1. Mg$_4$GaSn$_5$ (#123): r²SCAN+rVV10 heat of formation -0.04 eV per atom
2. CoCu3Al6 (P3m1): LDA (remark: doubtful: it includes the strain energy of another functional's geometry) heat of formation -0.35 eV per atom
3. Zn$_5$Te$_2$SSe$_2$ (#1), P1 ordering, 39% unlike pairs: PET-OMAD-S (machine-learned potential) heat of formation -0.57 eV per atom
4. CsRbBi$_2$O$_5$ (#1): PBEsol heat of formation -1.29 eV per atom
5. GaAlBAs$_2$P (#1), P1 ordering, 50% unlike pairs: HSE06 heat of formation -0.26 eV per atom
6. VAg (P21/m): mBEEF (remark: doubtful: it includes the strain energy of another functional's geometry) heat of formation 0.20 eV per atom
7. SnGe$_8$C (#160): MACE-MPA-0 (machine-learned potential) heat of formation 0.30 eV per atom
8. NiAgCu$_2$ (#10): PBEsol heat of formation 0.14 eV per atom
9. C$_5$FeS$_5$ (#15): rVV10 heat of formation 0.51 eV per atom
10. antimony(V) oxide (#65): PBEsol heat of formation -1.18 eV per atom; vs measured: Sb2O5 (cubic): formation enthalpy = -1007.5 kJ/mol (298 K)
11. Hg$_2$CdTe$_3$ (#164): BEEF-vdW heat of formation -0.03 eV per atom
12. Sc3Co2Zn (P4/mmm): r2SCAN heat of formation -0.38 eV per atom
13. CaCdAs (#12): r2SCAN heat of formation -0.87 eV per atom
14. FePt$_2$Zn (#123): LDA (remark: doubtful: it includes the strain energy of another functional's geometry) heat of formation -0.35 eV per atom
15. Mg$_3$Hg$_2$S$_3$Te$_2$ (#119): PET-MAD-S 1.6 (machine-learned potential) heat of formation -0.93 eV per atom
16. ruthenium trioxide (#167): RPA@r²SCAN heat of formation -0.57 eV per atom
17. MnNiSn (#194): MACE-MPA-0 (machine-learned potential) heat of formation -0.11 eV per atom
18. InB$_6$N$_4$As$_3$ (#44): r2SCAN heat of formation 0.03 eV per atom
19. Sc$_4$Sb$_2$PSe (#123): HSE06 heat of formation -1.38 eV per atom
20. ZrIrSi (#189): TM (remark: doubtful: it includes the strain energy of another functional's geometry) heat of formation -1.17 eV per atom
21. GeSSe (#46): PBEsol+D3 heat of formation -0.26 eV per atom
22. Sr$_2$MgS$_3$ (#164): MS2 heat of formation -2.04 eV per atom
23. Nb$_3$Ru$_2$Mo$_3$ (#71): HSE06 heat of formation -0.06 eV per atom
24. KHgSe (#12): MACE-MPA-0 (machine-learned potential) heat of formation -0.68 eV per atom